DFT results

an NbOI2-type monolayer of NbOCl2, at -2% strain along the halogen-bridged axis with the other axis held, uniform polarization reversal at fixed lattice | DFT-r2SCAN (remark: not checked against measurements) | switching barrier: 32.41 meV per 8-atom cell